Calculated properties

r2SCAN meta-GGA gives AuNZr₂ (Cmcm, no. 63) a rigidity modulus of 84.1 GPa, an E-modulus of 218 GPa, a Poisson's ratio of 0.30, a theoretical density of 10.2 g/cm^3, a bulk modulus under hydrostatic loading of 179 GPa and a universal anisotropy factor AU of 0.64.
r2SCAN meta-GGA gives Li₆O₆RbTa (R-3m, no. 166) a rigidity modulus of 63.4 GPa, an E-modulus of 158 GPa, a Poisson's ratio of 0.24, a theoretical density of 4.73 g/cm^3, a bulk modulus under hydrostatic loading of 102 GPa and a universal anisotropy factor AU of 0.49.
r2SCAN+rVV10 gives MgTeO₃·6H₂O (R3, no. 146) a rigidity modulus of 13.1 GPa, an E-modulus of 35.2 GPa, a Poisson's ratio of 0.34, a theoretical density of 2.53 g/cm^3, a bulk modulus under hydrostatic loading of 34.6 GPa and a universal anisotropy factor AU of 1.3.
r2SCAN meta-GGA gives Ga₂Pr (P6/mmm, no. 191) a rigidity modulus of 61.2 GPa, an E-modulus of 145 GPa, a Poisson's ratio of 0.18, a theoretical density of 6.77 g/cm^3, a bulk modulus under hydrostatic loading of 74.8 GPa and a universal anisotropy factor AU of 0.13.
r2SCAN meta-GGA gives AuPd₂Zn (P4/mmm, no. 123) a rigidity modulus of 45.9 GPa, an E-modulus of 126 GPa, a Poisson's ratio of 0.37, a theoretical density of 13.1 g/cm^3, a bulk modulus under hydrostatic loading of 163 GPa and a universal anisotropy factor AU of 2.4.
r2SCAN+rVV10 predicts that AsLa₄SeTe₂ (P2/m, no. 10) has a rigidity modulus of 34.9 GPa, an E-modulus of 89.0 GPa, a Poisson's ratio of 0.27, a theoretical density of 6.41 g/cm^3, a bulk modulus under hydrostatic loading of 65.6 GPa and a universal anisotropy factor AU of 2.2.
r2SCAN meta-GGA gives BaIn2 (Imma) a rigidity modulus of 25.0 GPa, an E-modulus of 60.5 GPa, a Poisson's ratio of 0.21, a theoretical density of 6.23 g/cm^3, a bulk modulus under hydrostatic loading of 34.7 GPa and a universal anisotropy factor AU of 0.28.
r2SCAN meta-GGA predicts that GePdU (Pnma, no. 62) has a rigidity modulus of 45.5 GPa, an E-modulus of 119 GPa, a Poisson's ratio of 0.31, a theoretical density of 11.5 g/cm^3, a bulk modulus under hydrostatic loading of 95.8 GPa and a universal anisotropy factor AU of 0.45.